Computed values

iridium (Fm-3m, no. 225), cleavage fracture on a (111) plane decorated with Ti_Ir substitutional defects, 3.91 Ti atoms/nm² (1 per 4 primitive surface cells), charge-neutral supercell, cleaved between atomic layers 2.22 Å apart / RPBE on rescaled r2SCAN geometries (remark: not checked against measurements) / change in work of separation per Ti solute atom vs. the undoped crystal, without surface relaxation 0.53 eV / peak cohesive stress in unrelaxed cleavage, approximated by the stress at r2SCAN's peak-stress opening 37.6 GPa / relative shift of the maximum traction from the pure-crystal value, estimated at the opening of maximum traction in r2SCAN 0.9 %